ordered LiTa0.5Nb0.5S3 in R3 | PBE | density: 4.093 g/cm³ | mean distance to the nearest neighbour: 2.373 Å | lattice constant a: 6.315 Å | lattice constant c: 16.92 Å | mean distance from the S site to its 4 nearest neighbours: 2.532 Å
VAsBr, sheet, on the lattice of TaAsBr | PBEsol (remark: doubtful) | work function: 4.23 eV
Tl3AlGa2S3Se3 in Cm | r2SCAN | calculated smallest direct gap: 0.565 eV
rutile SnO2 | LDA | lattice constant a: 4.730 Å | lattice constant c: 3.199 Å | density: 6.993 g/cm³ | mean distance to the nearest neighbour: 2.047 Å | shortest distance from O to its first shell of neighbours: 2.047 Å | longest distance from O to its first shell of neighbours: 2.059 Å; vs lab value: a = 4.737, c = 3.186 Å (rutile, low temperature), density 6950 kg/m³, or 6.95 g/cm³ (tetragonal, 293 K)
Lu2ScAlO6 in R-3 | PBEsol (remark: doubtful) | hole mass (harmonic mean over directions): 1.082 m_e
ordered Sn0.5Ge0.25Si0.25 in Pmm2, +1.5% (100) biaxial strain | r2SCAN | volume: 28.5 Å³ per atom
ordered In0.25Ga0.75Se0.75S0.25 in P3m1, +4.5% [1-100] uniaxial strain | PBE0+D3(BJ)-ATM | calculated smallest direct gap: 1.618 eV
NaBeSb in P6_3/mmc, -0.8% (0001) biaxial strain | HSE06@PBE | calculated smallest direct gap: 2.172 eV